Calculated properties

Compound  System  Functional  Remark  Stable charge across the gap of bixbyite In2O3 [e]
near-interface V_O, a-Al2O3 on bixbyite In2O3(001)  5.2 Å into the amorphous Al2O3 from interface 1  TASK  one site in one model; shallow levels aren't counted; the defect moves or rebonds away from this site; a lower structure may be missing  2